DFT results

We ran r2SCAN+rVV10 on aniline adsorbed on GaN(0001), with H on three in four of the top Ga atoms (molecular adsorption, coverage 0.95 nm⁻²) (remark: the slab has an unscreened polarization field; a bond of the surface opens) and found that its shortest bond from adsorbate N to surface Ga is 2.09 Å, its largest change in C-N bond length on adsorption is 0.055 Å, its largest change in N-H bond length on adsorption is 0.018 Å and its largest change in C-C bond length on adsorption is -0.015 Å.